DFT results

When a Zn atom (neighbours O at 2.01, 2.01, 2.02, 2.13 and 2.43 Å; nearest metal Ga at 3.01 Å; 2.42 Å from the defect) at interstitial H (charge +1; as a hydroxyl; nearest metals Zn at 2.4 Å, In at 2.6 Å, Ga at 2.6 Å, In at 2.7 Å and In at 2.8 Å) in amorphous 10:1:1 indium-gallium-zinc oxide is calculated with LAK on r2SCAN geometries (remark: such values missed their lab check; a learned potential made the glass), the C_Q(⁶⁷Zn) is 13.3 MHz and the asymmetry parameter η of the electric field gradient tensor is 0.69.

We ran LAK on r2SCAN geometries on a Zn atom (neighbours O at 1.97, 2.03 and 2.30 Å; H at 1.56 Å; nearest metal Zn at 2.70 Å; 1.56 Å from the defect) at interstitial H (charge -1; as H on metal; nearest metals Zn at 1.6 Å, Zn at 2.7 Å, Zn at 2.8 Å, Zn at 3.0 Å and Zn at 3.2 Å) in amorphous Ga-Zn oxide (Ga:Zn = 1:5) (remark: such values missed their lab check; a learned potential made the glass; usually not the lowest form at this charge; includes a lasting rearrangement of the glass) and found that its C_Q(⁶⁷Zn) is -34.2 MHz and its asymmetry parameter η of the electric field gradient tensor is 0.80.

When a Zn atom (bonded to 4 O; 2.23 Å from the defect) at interstitial H (charge -1; as a hydroxyl; nearest metals Zn at 2.2 Å, Ga at 2.2 Å, Ga at 2.6 Å, Zn at 2.8 Å and In at 3.1 Å) in InGaZnO<sub>4</sub> with an amorphous structure is calculated with DFT (r2SCAN) (remark: such values missed their lab check; a learned potential made the glass; metals trap two of the electrons, and in HSE06 such forms are almost never as stable as charge +1; includes a lasting rearrangement of the glass), the C_Q(⁶⁷Zn) is 18.3 MHz and the asymmetry parameter η of the electric field gradient tensor is 0.30.

We ran LAK on r2SCAN geometries on a Zn atom (bonded to 4 O at 1.89 to 2.08 Å) in amorphous In-Ga-Zn oxide (In:Ga:Zn = 2:1:1) (defect-free, quenched sample 7) (remark: such values missed their lab check; a learned potential made the glass) and found that its C_Q(⁶⁷Zn) is -26.3 MHz.

We ran HSE06 on r2SCAN geometries on a Zn atom (bonded to 5 O at 1.98 to 2.29 Å) in amorphous 5:1:6 indium-gallium-zinc oxide (undefected host, quenched structure no. 3) (remark: such values missed their lab check; a learned potential made the glass) and found that its C_Q(⁶⁷Zn) is 20.6 MHz.

When a Zn atom (neighbours O at 1.91, 2.05, 2.05 and 2.07 Å; nearest metal Ga at 2.68 Å; 2.16 Å from the defect) at an O vacancy (charge +2; the missing O was bonded to 4 Zn; nearest metals Zn at 2.0 Å, Zn at 2.1 Å, Zn at 2.2 Å, Zn at 2.8 Å and Zn at 3.3 Å) in amorphous In-Ga-Zn oxide (In:Ga:Zn = 1:1:4) is calculated with DFT (r2SCAN) (remark: such values missed their lab check; a learned potential made the glass), the C_Q(⁶⁷Zn) is 19.0 MHz and the asymmetry parameter η of the electric field gradient tensor is 0.85.

When a Zn atom (bonded to 3 O and 1 H; to 4 O without the defect; 1.71 Å from the defect) at an O vacancy holding two H (charge 0; as two H on metals; the missing O was bonded to 2 Ga and 1 Zn; nearest metals Ga at 1.9 Å, Ga at 2.0 Å, Zn at 2.2 Å, Ga at 3.1 Å and Ga at 3.2 Å) in amorphous 1:3:2 indium-gallium-zinc oxide is calculated with HSE06 on r2SCAN geometries (remark: such values missed their lab check; a learned potential made the glass), the C_Q(⁶⁷Zn) is 20.0 MHz.

We ran HSE06 on r2SCAN geometries on a Zn atom (bonded to 4 O at 1.94 to 2.13 Å) in amorphous Ga-Zn oxide (Ga:Zn = 1:2) (defect-free, quenched sample 1) (remark: such values missed their lab check; a learned potential made the glass) and found that its C_Q(⁶⁷Zn) is 24.8 MHz.

We ran LAK on r2SCAN geometries on a Zn atom (bonded to 4 O at 1.89 to 2.00 Å) in amorphous In-Ga-Zn oxide (In:Ga:Zn = 4:2:3) (defect-free, quenched sample 4) (remark: such values missed their lab check; a learned potential made the glass) and found that its C_Q(⁶⁷Zn) is 37.1 MHz.

We ran DFT (r2SCAN) on a Zn atom (bonded to 4 O at 1.91 to 2.05 Å) in amorphous In-Ga-Zn oxide (In:Ga:Zn = 1:1:2) (defect-free, quenched sample 5) (remark: such values missed their lab check; a learned potential made the glass; the sign means little, as η is near 1) and found that its C_Q(⁶⁷Zn) is -10.3 MHz and its asymmetry parameter η of the electric field gradient tensor is 0.92.

When a Zn atom (bonded to 4 O; 3.34 Å from the defect) at interstitial H (charge -1; as H on metal; nearest metals Ga at 1.6 Å, Zn at 2.0 Å, Zn at 2.1 Å, Zn at 3.2 Å and Zn at 3.3 Å) in amorphous 1:3:6 indium-gallium-zinc oxide is calculated with LAK on r2SCAN geometries (remark: such values missed their lab check; a learned potential made the glass; usually not the lowest form at this charge), the C_Q(⁶⁷Zn) is -13.0 MHz.

When a Zn atom (bonded to 4 O at 1.94 to 2.05 Å) in amorphous oxide of In and Zn in the atomic ratio 1:1 (undefected host, quenched structure no. 2) is calculated with LAK on r2SCAN geometries (remark: such values missed their lab check; a learned potential made the glass; the sign means little, as η is near 1), the C_Q(⁶⁷Zn) is -16.1 MHz.

When a Zn atom (bonded to 5 O; to 4 O without the defect; 3.13 Å from the defect) at interstitial H (charge -1; as H on metal; nearest metals Zn at 1.7 Å, Ga at 1.7 Å, Zn at 3.1 Å, Ga at 3.2 Å and Zn at 3.2 Å) in amorphous oxide of Ga and Zn in the atomic ratio 5:1 is calculated with HSE06 on r2SCAN geometries (remark: such values missed their lab check; a learned potential made the glass; usually not the lowest form at this charge; includes a lasting rearrangement of the glass), the C_Q(⁶⁷Zn) is 24.0 MHz.

We ran LAK on r2SCAN geometries on a Zn atom (bonded to 4 O at 1.89 to 2.00 Å) in amorphous 5:1:3 indium-gallium-zinc oxide (undefected host, quenched structure no. 2) (remark: such values missed their lab check; a learned potential made the glass) and found that its C_Q(⁶⁷Zn) is 21.4 MHz.

We ran LAK on r2SCAN geometries on a Zn atom (bonded to 5 O at 1.90 to 2.43 Å) in amorphous 3:1:2 indium-gallium-zinc oxide (undefected host, quenched structure no. 3) (remark: such values missed their lab check; a learned potential made the glass) and found that its C_Q(⁶⁷Zn) is -18.0 MHz.

When a Zn atom (bonded to 5 O; 3.56 Å from the defect) at an O vacancy (charge 0; the missing O was bonded to 1 In, 2 Ga and 1 Zn; nearest metals Ga at 1.6 Å, In at 1.7 Å, Ga at 2.1 Å, Zn at 2.5 Å and Zn at 3.6 Å) in amorphous In-Ga-Zn oxide (In:Ga:Zn = 1:2:1) is calculated with HSE06 on r2SCAN geometries (remark: such values missed their lab check; a learned potential made the glass), the C_Q(⁶⁷Zn) is -29.1 MHz.

When a Zn atom (bonded to 4 O; 2.57 Å from the defect) at an O vacancy holding one H (charge +1; as H on metal; the missing O was bonded to 1 In and 3 Zn; nearest metals Zn at 1.7 Å, In at 2.1 Å, Zn at 2.2 Å, Zn at 2.5 Å and Zn at 3.1 Å) in amorphous In-Zn oxide (In:Zn = 1:3) is calculated with DFT (r2SCAN) (remark: such values missed their lab check; a learned potential made the glass; the sign means little, as η is near 1), the C_Q(⁶⁷Zn) is 18.9 MHz and the asymmetry parameter η of the electric field gradient tensor is 0.93.

When a Zn atom (bonded to 4 O at 1.90 to 2.05 Å) in amorphous 2:1:3 indium-gallium-zinc oxide (undefected host, quenched structure no. 2) is calculated with LAK on r2SCAN geometries (remark: such values missed their lab check; a learned potential made the glass), the C_Q(⁶⁷Zn) is -22.0 MHz.

When a Zn atom (bonded to 4 O; 2.57 Å from the defect) at interstitial H (charge +1; as a hydroxyl; nearest metals Zn at 2.4 Å, Zn at 2.6 Å, Zn at 2.6 Å, In at 2.7 Å and Zn at 2.8 Å) in amorphous oxide of In and Zn in the atomic ratio 1:2 is calculated with HSE06 on r2SCAN geometries (remark: such values missed their lab check; a learned potential made the glass), the C_Q(⁶⁷Zn) is -16.2 MHz.

When a Zn atom (bonded to 4 O at 1.89 to 2.05 Å) (the lower in coupling of 2 such) in amorphous oxide of Ga and Zn in the atomic ratio 1:1 (undefected host, quenched structure no. 1) is calculated with HSE06 on r2SCAN geometries (remark: such values missed their lab check; a learned potential made the glass; the sign means little, as η is near 1), the C_Q(⁶⁷Zn) is -21.6 MHz.

We ran r2SCAN with semicore states on a Zn atom (bonded to 5 O at 1.96 to 2.24 Å) in amorphous 2:1:2 indium-gallium-zinc oxide (undefected host, quenched structure no. 2) (remark: such values missed their lab check; a learned potential made the glass) and found that its C_Q(⁶⁷Zn) is -21.7 MHz.

We ran HSE06 on r2SCAN geometries on a Zn atom (bonded to 5 O; 3.14 Å from the defect) at interstitial H (charge +1; as a hydroxyl; nearest metals Ga at 2.5 Å, Zn at 2.6 Å, In at 2.8 Å, In at 2.8 Å and In at 3.0 Å) in amorphous 2:2:1 indium-gallium-zinc oxide (remark: such values missed their lab check; a learned potential made the glass) and found that its C_Q(⁶⁷Zn) is 8.7 MHz.

We ran LAK on r2SCAN geometries on a Zn atom (bonded to 5 O at 1.97 to 2.22 Å) in amorphous In-Ga-Zn oxide (In:Ga:Zn = 2:3:1) (defect-free, quenched sample 1) (remark: such values missed their lab check; a learned potential made the glass) and found that its C_Q(⁶⁷Zn) is -17.8 MHz.

When a Zn atom (bonded to 4 O at 1.93 to 2.07 Å) in amorphous oxide of In and Zn in the atomic ratio 5:1 (undefected host, quenched structure no. 2) is calculated with LAK on r2SCAN geometries (remark: such values missed their lab check; a learned potential made the glass; the sign means little, as η is near 1), the C_Q(⁶⁷Zn) is 19.3 MHz.